DFT results

* a-InGaZnO4 terminated by OH at an areal density of 6.9 nm⁻², band of the In-O stretch of OH bonded to Al and In (mixed with the skeletal bend at Al bonded to two C and two O; one mode per cell) at the reacting site after the step O-H* + AlMe3 → O-AlMe2* + CH4, simulation cell of 1.2 nm²: r2SCAN+rVV10 (remark: one small patch, and a learned potential made the glass; the product may have lower forms) average bond length for the stretching mode 2.182 Å, interatomic force constant along the bond axis, from the Cartesian Hessian 5.8 eV/Å², fraction of the band's vibrational character from the assigned motion 50 %
* monoclinic ZrO2, Cl(O)-N(O) associate, defect charge +1, S = 1/2, O positions (3 × Zr, d_avg = 2.09 Å) and (3 × Zr, d_avg = 2.09 Å), ~C1 point symmetry: DFT-HSE06 (remark: this charge is never the stable one) net unpaired spin on all chlorine atoms combined 0.00 electrons, net unpaired spin on all nitrogen atoms combined 0.86 electrons, net unpaired spin on all oxygen atoms combined 0.15 electrons, net unpaired spin on all zirconium atoms combined -0.01 electrons